We ran r2SCAN meta-GGA on manganese nitride (Mn$_{4}$N$_{3}$) (R$\bar{3}$m) and found that its formation energy is -0.50 eV/atom.
We ran r2SCAN meta-GGA on Y$_{2}$Mn$_{3}$Se$_{3}$Br$_{6}$ (R3c) and found that its formation energy is -1.50 eV/atom.
We ran HSE06 hybrid DFT on thorium vanadium oxide (ThVO$_{4}$) (I4$_{1}$/a) and found that its formation energy is -3.28 eV/atom.
We ran r2SCAN meta-GGA on Cr$_{3}$CP (Cmcm) and found that its formation energy is -0.24 eV/atom.
When yttrium silver tantalum telluride (YAgTa$_{2}$Te$_{6}$) (P$\bar{1}$) is calculated with r²SCAN+rVV10, the formation energy is -0.64 eV/atom.
When HgTe (F-43m) is measured, the formation enthalpy is -7.6 kcal/mol (298 K). We ran r²SCAN+rVV10 on wurtzite mercuric telluride and found that its formation energy is -0.15 eV/atom.
We ran r²SCAN+U+rVV10 on tungsten molybdenum oxide (W$_{2}$MoO$_{7}$) (Cmmm) and found that its formation energy is -1.93 eV/atom.
When tin tantalum tungsten oxide (SnTa$_{4}$WO$_{14}$) (Cc) (no spin) is calculated with r²SCAN+rVV10, the formation energy is -2.81 eV/atom.
We ran r2SCAN meta-GGA on the Ti-Mn-Al compound Ti$_{3}$Mn$_{4}$Al (Im$\bar{3}$m) and found that its formation energy is -0.21 eV/atom.
We ran r2SCAN meta-GGA on Ni2AlZr2N5 (Amm2) and found that its formation energy is -0.96 eV/atom.
We ran r²SCAN+rVV10 on AlO(NO$_{3}$) (Pbca) and found that its formation energy is -1.52 eV/atom.
We ran r²SCAN+rVV10 on Pd2S (Pmna) and found that its formation energy is -0.29 eV/atom.